Calculated properties

HSE06-D3(BJ)//r2SCAN+rVV10 with a CCSD(T) cluster correction predicts that the reaction O-SiMeCl2* + NH3 → O-SiMeCl(NH2)* + HCl (co-reactant's ligand exchange; following O-H* + SiMeCl3 → O-SiMeCl2* + HCl; the grafted Si is bonded to one O of the surface) on α-cristobalite SiO2(101) with 4.9 single silanols per nm² (1.63 nm² cell) (remark: r2SCAN+rVV10 missed its lab check on barriers) has an activation barrier, largest rise from a minimum to a saddle of 0.79 eV, a ΔETS (vs. separated reactants) of 0.14 eV, a backward barrier from an intermediate of 0.46 eV and an overall ΔE‡ including the desorption step (greatest rise from any state to any that follows it) of 0.81 eV.
RPBE//r2SCAN+rVV10 gives the etch step (*Ge)2GeI2 + I(g) → (*Ge)GeI3 + *Ge• (I• breaking the Ge-Ge back bond; once the site has reacted with 1 HI) on germanium (100)-(2×1) with a single hydrogen on each dimer atom (simulation cell with a 1.28 nm² cross-section parallel to the surface) (remark: r2SCAN+rVV10 missed its lab check on barriers; a structure isn't fully relaxed; its electronic state is in doubt; semilocal DFT tends to lower or remove radicals' barriers; the saddle may be that of another motion) an activation energy from the adsorbed state of 0.04 eV, a reverse activation barrier, Ea,rev of 0.47 eV and an effective barrier, defined as the largest rise from any state to a later state of 0.04 eV.